First-principles data

compound & symmetry & theory & remark & refr. index & double refraction & expt. \\
\hline
tetragonal TbPO4 & No. 141 & r2SCANh & of the electrons alone, at long wavelengths & 1.75 & 0.0957 & refractive index = 1.866 (at 589 nm, along c) \\
dysprosium gallium garnet (Ga5Dy3O12) & - & BLYP & of the electrons alone, at long wavelengths & 2.04 & 0.000 & - \\